First-principles data

1. HfZrO₂Se₂ (Pmm2, no. 25), at 6 GPa: HSE06@PBE calculated band-gap energy 1.8 eV
2. ZrCoGe (Pnma), -2% uniaxial strain along [010]: HSE06 calculated band-gap energy 0.0 eV
3. rock-salt HgS (Fm3̄m, no. 225): HSEsol calculated band-gap energy 0.0 eV; vs observed: HgS (P3121): band gap = 2.1 eV (red form)
4. MgPb₃Se₂Te₂ (Cmmm, no. 65): revTPSS calculated band-gap energy 0.3 eV
5. C₆H₈Cl₂N₂Pd (P2/c, no. 13), +2% biaxial strain in the (010) plane, other dimensions held: HSE06 calculated band-gap energy 3.0 eV
6. Sr₂AlNbO₆ (Fm3̄m, no. 225), +3.6% uniaxial strain along [111]: HSE06 calculated band-gap energy 4.5 eV
7. C₇H₃AtN₄ (P2₁, no. 4), at 1.5 GPa: rVV10 calculated band-gap energy 1.9 eV
8. ZrTiFe2Ir2In2 (P-4m2): HSE06 calculated band-gap energy 1.1 eV
9. Ga₂Bi₂S₅ (P3̄m1, no. 164): r²SCAN+rVV10 calculated band-gap energy 0.0 eV
10. ZrS₂ (P6₃mc, no. 186), -1% biaxial strain in the (0001) plane: DSH calculated band-gap energy 1.9 eV; vs observed: ZrS2 (P-3m1): band gap = 1.68 eV (n-type)
11. Ge₂H₆O₂S (Cmcm, no. 63): HSE06+D3 calculated band-gap energy 4.2 eV
12. Ti₂RuSi₂ (P4/mbm, no. 127), -2.4% uniaxial strain along [100]: r2SCAN calculated band-gap energy 0.0 eV
13. Hf₆C₃N (C2, no. 5): HSE06 calculated band-gap energy 0.0 eV
14. MgCd2SSe2 (Imm2): HISS+SOC calculated band-gap energy 2.5 eV
15. TaMo₂ (Fd3̄m, no. 227), on the lattice of TaV2: SCAN calculated band-gap energy 0.0 eV
16. Mo₂TiTe₆ (C2/m, no. 12): optB88-vdW calculated band-gap energy 0.0 eV
17. RbLiGeF₆ (P312, no. 149), +3% biaxial strain in the (11-20) plane, other dimensions held: PBEsol calculated band-gap energy 6.1 eV
18. Ru9Pt (P-6m2): LAK calculated band-gap energy 0.0 eV
19. Ta₄TeS₇ (R3m, no. 160): rev-vdW-DF2 calculated band-gap energy 0.0 eV
20. Y₂GaAl (P4/mmm, no. 123): HSE06 calculated band-gap energy 0.0 eV
21. SbGaNAs (Pmm2): SCAN calculated band-gap energy 0.0 eV
22. Li₂MgTiS₄ (I4̄, no. 82): HSE12s calculated band-gap energy 3.6 eV
23. Li₄Nb₄SO₇ (Cm, no. 8), +2.25% biaxial strain in the (001) plane, other dimensions held: HSE06 calculated band-gap energy 2.0 eV
24. AlSeCl (Pmmn, no. 59), at 0.5 GPa: HSE06+D3 (remark: doubtful: two programs disagree under rev-vdW-DF2) calculated band-gap energy 2.1 eV
25. TiVMoN3 (P3m1): WC calculated band-gap energy 0.0 eV
26. Al₄NP₂Sb (Pmm2, no. 25): HSE06 calculated band-gap energy 0.0 eV
27. Ti₂Ag₃ (Cmcm, no. 63): HSE06 calculated band-gap energy 0.0 eV
28. Co2NiAgAl4 (Pmm2), on the lattice of Co2NiCuAl4: HISS calculated band-gap energy 0.0 eV
29. GaAlB2P4 (P3m1): r2SCAN calculated band-gap energy 0.6 eV
30. Cs₂NaLi₂Br₅ (P1, no. 1), Cm order: HSE06 calculated band-gap energy 5.4 eV
31. Ga₄Al₂PSb₅ (P3m1, no. 156), +2.25% uniaxial strain along [1-100]: HSE06 calculated band-gap energy 0.3 eV
32. Mn₁₆SiGe (C2/m, no. 12): HSE06 calculated band-gap energy 0.0 eV